Computed values

We ran MACE-MPA-0 (machine-learned potential) on Ag2Cr3Se4S2Te (space group P3) (remark: doubtful: the cell and its end members may not have kept one structure) and found that its mixing energy relative to Ag2Cr3S6Te and Ag2Cr3Se6Te in the P-62m structure is 1.318 meV per atom.